Computed values

Sr2Mg3Ag2 (space group C2/m), Zn substitutional on Mg (next to 4 Ag and 2 Mg), 1 in 12
functional: r²SCAN
lattice constant a: 11.47 Å
lattice constant b: 4.579 Å
lattice constant c: 8.062 Å
mean distance from the doped site to its 6 nearest neighbours: 2.858 Å
change in volume per atom: -1.432 %

In4PAs3 (space group Cm)
functional: r²SCAN
lattice constant a: 14.20 Å
lattice constant b: 4.285 Å
lattice constant c: 7.416 Å
density: 5.342 g/cm³
mean distance to the nearest neighbour: 2.602 Å
β of the conventional cell: 100.1 °

Pd3Ni (space group I4/mmm)
functional: GGA-PBEsol
lattice constant a: 3.790 Å
lattice constant c: 7.608 Å
density: 11.48 g/cm³
mean distance to the nearest neighbour: 2.680 Å
shortest distance between two atoms: 2.680 Å

Y3Sc2Sb3 (space group P63/mcm), Lu substitutional on Y, 1 in 12
functional: r²SCAN
lattice constant a: 8.770 Å
lattice constant c: 6.120 Å
mean distance from the doped site to its 15 nearest neighbours: 3.533 Å
change in volume per atom: -0.441 %

Fe9CoPt2 (space group P4/mmm), Ru substitutional on Fe (site 1 of 4), 1 in 18
functional: GGA-PBEsol
lattice constant a: 3.977 Å
lattice constant c: 9.224 Å
mean distance from the doped site to its 14 nearest neighbours: 2.683 Å
change in volume per atom: 0.964 %

Pd7ZnAs2Te2 (space group C2/m), In substitutional on Pd (6-fold site), 1 in 28
functional: r²SCAN
lattice constant a: 5.609 Å
lattice constant b: 5.612 Å
lattice constant c: 14.81 Å
mean distance from the doped site to its 6 nearest neighbours: 2.884 Å
change in volume per atom: 1.393 %

Ag2Al3 (space group R-3m)
functional: r²SCAN
lattice constant a: 2.944 Å
lattice constant c: 32.70 Å
density: 6.021 g/cm³
mean distance to the nearest neighbour: 2.762 Å
shortest distance between two atoms: 2.758 Å

Y2RuNi3P4 (space group P-4m2)
functional: r²SCAN
lattice constant a: 3.970 Å
lattice constant c: 9.212 Å

Ba3NbFe2O9 (space group P-3m1)
functional: r²SCAN
lattice constant a: 5.678 Å
lattice constant c: 6.973 Å

alpha-antimony telluride, Y substitutional on Sb, 1 in 14
functional: HSE06+D3
lattice constant a: 4.263 Å
lattice constant c: 31.05 Å
mean distance from the doped site to its 6 nearest neighbours: 3.066 Å
change in volume per atom: 0.767 %

FeNiB (space group Pnma)
functional: GGA-PBEsol
lattice constant a: 5.393 Å
lattice constant b: 3.112 Å
lattice constant c: 6.278 Å

beta-arsenic telluride, Rh substitutional on Te (6-fold site), 1 in 21
functional: r²SCAN+D3(BJ)
lattice constant a: 4.136 Å
lattice constant c: 26.74 Å
mean distance from the doped site to its 6 nearest neighbours: 2.503 Å
change in volume per atom: -5.963 %